DFT-PBEsol run on B19 VPt (Pmma), +1.5% uniaxial strain along [001] finished: density of states within about 0.2 eV of the Fermi energy = 0.982 states/eV per atom, avg. Fermi velocity vF = 3.157 10⁵ m/s, energy difference ΔE with respect to the unstrained lattice = 3.330 meV per atom, uniaxial stress σ (positive in tension) = 5.149 GPa
rVV10 run on ZrTe2 (R-3m) finished: volume per atom = 32 Å³/atom